AM05 run on tetragonal barium metatitanate [P4mm] finished: formation energy = -3.10 eV per atom; vs experimental value: formation enthalpy -394.8 kcal/mol
r2SCAN+D3(BJ)-ATM run on moganite (silicon(IV) oxide), (010) biaxial strain, ε = +1% finished: lowest optical phonon frequency at Γ (imaginary shown as negative) = 64.63 1/cm, mean clamped-ion dielectric constant = 2.387, static refractive index n(0) averaged over directions = 1.545; vs experimental value: unstrained SiO2 (amorphous): electronic permittivity 2.25; unstrained SiO2 (quartz, P3121): refractive index 1.542 (red light)
DFT (PBEsol) run on RbKZn2Sb2 [P-3m1] finished: calculated band-gap energy = 0.54 eV
r2SCAN-L run on Nb2TiAu2 [I4/mmm] finished: formation energy = -0.10 eV per atom
DFT (PBEsol) run on Ga6N4PAs [P3m1] finished: formation energy = -0.25 eV per atom
rVV10 run on P4S5 [P21] finished: formation energy = -0.24 eV per atom; vs experimental value: formation enthalpy -72.8 kcal/mol (298 K)
optB88-vdW run on zircon-type ScVO4 [I41/amd] finished: formation energy = -3.24 eV per atom
DFT-LDA run on dizirconium carbide (Zr2C) [P-3m1], in the unit cell of Nb2C (remark: without LO-TO splitting) finished: ω_max(Γ) = 644 1/cm
DFT-LDA run on zincite (zinc monoxide) finished: calculated minimum vertical band gap = 0.785 eV; vs experimental value: band gap 3.2 eV (bulk)
SevenNet-0 (machine-learned potential) run on RbKZn2P2 [P-3m1] finished: bulk elastic modulus = 33 GPa
SCAN run on IrRh2 [P-3m1] finished: V/N = 13.5 Å^3/atom
DFT (PBEsol) run on CsPd2H [Fd-3m] (remark: doubtful) finished: mean clamped-ion dielectric constant = 11.22, static refractive index n(0) averaged over directions = 3.350
mBEEF run on C2Br4S2 [P2_1/c] (remark: doubtful) finished: directional harmonic mean hole mass ⟨1/m_h*⟩⁻¹ = 2.811 m0
PET-OMat-S (machine-learned potential) run on Sn2GeSi [Pmm2] (remark: without LO-TO splitting) finished: ω_max(Γ) = 325 1/cm
HSE06 hybrid DFT run on ZrTaTi2Ge2 [P4mm] (remark: without LO-TO splitting) finished: ω_max(Γ) = 379 1/cm
PET-OMAD-S (machine-learned potential) run on Si4Ge3C [P-43m] finished: V/N = 17.9 Å^3/atom